Calculations on tetragonal IrPd8 (space group #139) with DFT-PBEsol yield a lowest optical phonon frequency at Γ (imaginary shown as negative) of 119.8 cm^-1. With DFT-HSE06, we obtain for tetragonal RhPt2Ni2Al5(110) surface (space group #123) (4.2 Å thick layer) (remark: doubtful: the k-mesh, or the interpolation on it, may be too coarse) a work function of 4.91 eV. Calculations on monoclinic Li2ZnSiSe2Te2 (space group #5) with DFT-r2SCAN yield a calculated band gap of 1.77 eV. With HISS, we obtain for melilite-type K2CoV2O7 a calculated largest spacing between adjacent energy levels near the Fermi level of 4.863 eV, a calculated electronic gap between occupied and empty levels of 4.863 eV and a maximum site-projected spin moment of 2.631 μ_B. Calculations on the neutral vanadium vacancy in cubic TiV2 (space group #227) (Ti-rich limit, 24-atom supercell) with WC (remark: doubtful: it includes the strain energy of another functional's geometry) yield a ΔEf of 1.21 eV. Calculations on Sr at the Ba position (site 2 of 2) in 9R-BaRuO3 (space group #166) (1 in every 6 substituted) with DFT-PBEsol yield an energy of substitution of 0.27 eV. Calculations on neutral antisite Sr on the Y sublattice in orthorhombic SrYCuS3 (space group #63) (36-atom supercell, elemental reference states) with DFT-r2SCAN yield a ΔEf of 2.15 eV. With AM05, we obtain for monoclinic RuCo2Ni2(100) surface (space group #12) (3.6 Å thick layer) (remark: doubtful: it includes the strain energy of another functional's geometry) a γ_surf of 2.96 J/m^2. Calculations on Zr substituting for Ti in TiVO3 (space group R-3) (1 in 8) with DFT-r2SCAN yield a net spin magnetization integrated over the cell of 0.000 μ_B and a maximum site-projected spin moment of 2.031 μ_B. Calculations on the (100) surface of SrCuZnGe2 (space group P4/nmm) (6.4 Å film) with DFT-HSE06 (remark: doubtful) yield a near-Fermi-level density of states (DOS, window half-width ≈ 0.2 eV) of 0.356 states/eV per atom. With GAM, we obtain for a neutral Br interstitial in trigonal NaSrLaBr6 (space group #143) (27-atom supercell) a net spin magnetization integrated over the cell of 1 μ_B and a maximum site-projected spin moment of 0.401 μ_B. With DFT-r2SCAN, we obtain for orthorhombic MgZn2S3(100) surface (space group #36) (17.4 Å thick layer) a γ_surf of 0.49 J/m^2. Calculations on tetragonal CrCo5Al4 (space group #123) with DFT-PBEsol yield a near-Fermi-level density of states (DOS, window half-width ≈ 0.2 eV) of 0.595 states/eV per atom, a spin polarization near EF of 64.13 % and a maximum site-projected spin moment of 1.401 μ_B. Calculations on orthorhombic MgCoAs(010) surface (space group #62) (9.8 Å thick layer) with PET-OMat-S (machine-learned potential) yield a γ_surf of 1.02 J/m^2. Calculations on orthorhombic CoPt5(010) surface (space group #65) (11.6 Å thick layer) with DFT-r2SCAN yield an average nearest-neighbor distance of 2.679 Å, a slab thickness d between the centres of the outermost atoms of 9.592 Å and a shortest interatomic contact of 2.641 Å. Calculations on tetragonal BeAg2SnSe4(100) surface (space group #82) (8.8 Å thick layer) with DFT-PBEsol yield a γ_surf of 0.61 J/m^2.